Task: estimate the HSE result for In(SeH)Se (Pc).
Answer: calculated bandgap in the monolayer limit 1.89 eV

Q: What does r²SCAN give for the (103) face of tetragonal HfNiCuSi2 (I-4m2, tetragonal) (top layer Ni, then Si)?
A: The workfunction is 4.46 eV.

Task: estimate the r2SCAN with HSE06 band edges result for the Zn vacancy (V(Zn)) in rhombohedral ordered ZnSe0.75S0.25 (R3m, rhombohedral) (lattice site 3a (0 0 0.25), growth environment most favourable for its incorporation).
Answer: midgap formation energy 0.96 eV

Task: estimate the r²SCAN result for the complex formed by Ge on the Zr site and Ca on the Zr site (Ge(Zr)–Ca(Zr)) in m-ZrO2.
Answer: binding energy E_b for Ca(Zr)^2- + Ge(Zr)^0 ⇌ (Ca(Zr)–Ge(Zr))^2- (positive means attraction) 0.41 eV and binding energy E_b for Ca(Zr)^2- + Ge(Zr)^2- ⇌ (Ca(Zr)–Ge(Zr))^4- (positive means attraction) -0.43 eV

Q: What does r2SCAN+U give for the neutral O vacancy (V(O)) in rhombohedral Ba2FeWO6 (R-3m, rhombohedral) (Wyckoff position 18h (0.16, 0.84, 0.46), in the O-rich limit)?
A: The defect formation energy is 5.34 eV.

Q: What does r2SCAN+rVV10 with HSE06 band edges give for Tm on the Bi site (Tm(Bi)) in rhombohedral Bi2MgSe4 (R-3m, rhombohedral) (in the growth environment that most promotes this defect)?
A: The formation energy in the +2 charge state with the Fermi level at the valence band maximum is 1.23 eV and the formation energy in the 0 charge state with the Fermi level at the valence band maximum is 0.24 eV.

Q: What does r²SCAN give for the (001) face of monoclinic BaUTiO6 (P21/c, monoclinic) (top layer O, then TiO, from the bulk band edges)?
A: The ionisation energy is 6.33 eV.

Task: estimate the r2SCAN+rVV10 with HSE06 band edges result for In on the Al site (In(Al)) in tetragonal ordered In0.75Al0.25Sb (I-42m, tetragonal) (in the growth environment that most promotes this defect).
Answer: midgap formation energy 0.01 eV

Q: What does HSE give for the (110) face of tetragonal Sc2VO4(AsO4) (I-4m2, tetragonal) (top layer 2 O, then ScAs, from the bulk band edges)?
A: The CBM depth below vacuum is 4.50 eV.

Q: What does r2SCAN with HSE06 band edges give for Zr on Ba's site in BaZrF6 (Cmme)?
A: The unpaired-spin count for q = +3 is 1, the unpaired-spin count for q = +2 is 0.00, the unpaired-spin count for q = +1 is 1 and the unpaired-spin count for q = 0 is 2.

Task: estimate the HSE result for the complex formed by the O vacancy and Al on the Ge site (V(O)–Al(Ge)) in rutile GeO2 (P42/mnm, tetragonal) (remark: shallow levels aren't counted).
Answer: upper limit of the stable charge-state range 1 e and lowest stable charge state q_min -1 e

Q: What does r2SCAN with HSE06 band edges give for Eu on the Mg site (Eu(Mg)) in monoclinic Mg6SeS5 (C2/m, monoclinic) (on the 8j site with fractional coordinates 0.24, 0.33, 0.75)?
A: The charge-state transition level (+/0) referenced to the VBM is 1.43 eV and the charge-state transition level (+/0) under the CBM is 2.11 eV.